Benchmark for ThRhSi3 (I4mm)

### Superconducting temperature
| source | value | notes |
|---|---|---|
| lab | 1.76 K | tI10 |
| r2SCAN, by McMillan's formula | 0.76 K | calculated |
| PBEsol + SOC, by McMillan's formula | 0.21 K | calculated |
| r2SCAN, by Allen and Dynes formula | 0.78 K | calculated |
| PBEsol + SOC | 0.17 K | calculated |
| anisotropic Eliashberg theory in PBEsol | 0.3 K | calculated |
| isotropic Eliashberg theory in PBEsol | 0.3 K | calculated |
| r²SCAN | 0.63 K | calculated |
| PBEsol + SOC, by Allen and Dynes formula | 0.21 K | calculated |

### Band gap
| source | value | notes |
|---|---|---|
| lab | 0 eV | tI10, a metal, no gap |
| DFT-LDA | 0.00 eV | calculated |
| GGA-PBEsol | 0.00 eV | calculated |
| r2SCAN+SOC | 0.00 eV | calculated |
| r²SCAN | 0.00 eV | calculated |